Calculated properties

crystal  symmetry  system  method  remark  result
wurtzite AlN  P6₃mc, no. 186  N self-interstitial neighboring the N self-interstitial (Nᵢ–Nᵢ), charge +1, spin 1/2, about C1 symmetry, nucleus: N with 1 N at 1.40 Å and 3 Al at 1.88 to 1.93 Å, 1.4 Å from the atom with the most spin  r2SCAN on HSE06 geometries  in a test radical the isotropic part was over 25% off the all-electron value  isotropic hyperfine parameter A_iso of ¹⁴N 1.87 MHz; ¹⁴N dipolar HFCC A_dip (A∥ = A_iso + 2A_dip) 3.77 MHz
wurtzite GaN  P63mc  As on N's site next to Fe on Ga's site, charge 0, spin 5/2, about C3v symmetry, nucleus: N with 3 Ga at 1.94 Å and 1 Fe at 1.95 Å, 1.95 Å from the atom with the most spin, mean of 3 alike  PBEsol on HSE06 geometries  -  isotropic hyperfine parameter A_iso of ¹⁴N 3.43 MHz; ¹⁴N dipolar HFCC A_dip (A∥ = A_iso + 2A_dip) 0.90 MHz; ¹⁴N nuclear quadrupole coupling constant -1.15 MHz; integrated spin magnetization in the atom's Voronoi volume 0.193 electrons